DFT results

We ran DFT (PBEsol) on NbCoAl in #38 and found that its density of states within about 0.4 eV of the Fermi energy is 0.950 states/eV per atom.
When the (010) surface of InGaTe3 in #9 (d_slab = 19.2 Å) is calculated with HSE06 hybrid DFT, the avg. NN distance r_NN is 2.639 Å, the film thickness (nucleus to nucleus) is 18.05 Å and the shortest nearest-neighbor distance is 2.552 Å.
We ran PBEsol+SOC on Cs_{Ba} in BaPt4In in #216 (1 in every 4 substituted) and found that its density of states within about 0.4 eV of the Fermi energy is 0.538 states/eV per atom.
We ran r2SCAN meta-GGA on CoCrP2 in Pmc21 and found that its unit-cell parameter a is 3.152 Å, its unit-cell parameter b is 5.807 Å, its cell parameter along the c axis is 5.206 Å, its mass per unit volume is 6.026 g/cm^3, its avg. NN distance r_NN is 2.254 Å and its shortest nearest-neighbor distance is 2.225 Å.
We ran r2SCAN meta-GGA on a neutral Tl interstitial in NaTl2MnCl6 in I4/m (30-atom cell) and found that its M_tot per cell is 13 μ_B and its maximum local spin moment is 4.467 μ_B.
We ran DFT (PBEsol) on Fe2Si (diiron silicide) in #123 and found that its unit-cell parameter a is 2.768 Å, its cell parameter along the c axis is 8.175 Å, its mass per unit volume is 7.411 g/cm^3, its avg. NN distance r_NN is 2.368 Å and its shortest nearest-neighbor distance is 2.352 Å. Experimentally, Fe2Si (phase not stated) has a density of 7 g/cm³.
We ran SOGGA on neutral v_{S} (next to 2 Co and 2 Cu) in Co3Cu3S8 in #166 (simulation box of 28 atoms) and found that its density of states within about 0.4 eV of the Fermi energy is 0.571 states/eV per atom.
We ran PET-MAD-S 1.6 (machine-learned potential) on Hf2GaN in #160 and found that its lowest zone-center optical phonon frequency (negative if imaginary) is 99.34 cm-1.